{"formula": "Lu2TiO5", "sg": "C2/c", "case": "neutral Lu vacancy, 32-atom cell, from the pure elements", "xc": "DFT (r2SCAN)", "defect formation enthalpy ΔH_f [eV]": 13.14}
{"formula": "SnGe2Si9", "sg": "R3", "case": "N substituting for Ge (site 2 of 2), 1 in 8", "xc": "rev-vdW-DF2", "total spin magnetic moment of the cell [μB]": 0.988, "maximum spin magnetic moment on a single atom [μB]": 0.238}
{"formula": "Ga2 S1 Se1 Te1", "sg": "Cm", "xc": "DFT (r2SCAN)", "computed largest energy gap near the Fermi level [eV]": 0.995, "computed ε(lowest unoccupied) − ε(highest occupied) [eV]": 0.995}
{"formula": "Al1 Hf3 N1", "sg": "Cmcm", "case": "silver-for-hafnium substitution (Ag_Hf) (14-fold site), sublattice concentration 1/18", "xc": "hybrid DFT (HSE06)", "electronic density of states near the Fermi level (within about 0.4 eV) [states/eV per atom]": 0.390}
{"formula": "In3GaAsSb3", "sg": "R3m", "case": "(11-20) surface, 11.2 Å film", "xc": "DFT (PBEsol)", "γ_surf [J/m^2]": 0.45}
{"formula": "TiNb3C2P2", "sg": "P3m1", "case": "(11-20) surface, 8.1 Å film", "xc": "DFT (r2SCAN)", "electronic density of states near the Fermi level (within about 0.2 eV) [states/eV per atom]": 0.504}
{"formula": "Cd1 Te4 Zn3", "sg": "R3m", "case": "(11-20) face, 10.9 Å thin film", "xc": "DFT (PBEsol)", "γ_surf [J/m^2]": 0.29}
{"formula": "kapellasite (H₆Cu₃ZnO₆Cl₂)", "case": "neutral missing hydrogen atom (v_H), 36-atom simulation cell", "xc": "B3LYP", "remark": "doubtful", "computed largest energy gap near the Fermi level [eV]": 1.506}
{"formula": "1T-titanium disulfide", "xc": "LDA (VWN)", "electronic density of states near the Fermi level (within about 0.4 eV) [states/eV per atom]": 0.272}
{"formula": "O3 Ru1 Ti1", "sg": "R-3", "xc": "GW (G0W0 from r²SCAN)", "computed largest energy gap near the Fermi level [eV]": 1.103, "computed ε(lowest unoccupied) − ε(highest occupied) [eV]": 1.103}
{"formula": "post-perovskite magnesium metagermanate", "sg": "Cmcm", "case": "molybdenum-for-germanium substitution (Mo_Ge), sublattice concentration 1/6", "xc": "r²SCAN+rVV10", "total spin magnetic moment of the cell [μB]": 2}
{"formula": "Al1 Fe1 Ir1 Mn1", "sg": "F-43m", "xc": "DFT (LDA)", "remark": "doubtful", "magnetocrystalline anisotropy K per atom (K > 0 for an easy axis) [meV atom⁻¹]": 0.000, "magnetocrystalline anisotropy energy per unit volume (positive values favor an easy axis) [MJ/m³]": 0.000, "orbital magnetic moment of the most magnetic element [μB]": -0.043}
{"formula": "Al2 Ni2 Sc1", "sg": "P4/nmm", "xc": "r²SCAN+rVV10", "computed band gap [eV]": 0.00}
{"formula": "Ag5 Al1 Pd3", "sg": "Imm2", "xc": "MGGAC", "electronic density of states near the Fermi level (within about 0.4 eV) [states/eV per atom]": 0.279}
{"formula": "C3 Si2 Ta1", "sg": "I-4m2", "case": "(100) face, 9.5 Å thin film", "xc": "DFT (PBEsol)", "electronic density of states near the Fermi level (within about 0.2 eV) [states/eV per atom]": 0.404}
{"formula": "Ti3Ni4", "sg": "R-3", "xc": "PBEsol+DMFT", "largest persistent d-electron local moment in the paramagnet [μB]": 0.107, "instantaneous d-shell moment (maximum over sites) [μB]": 1.629}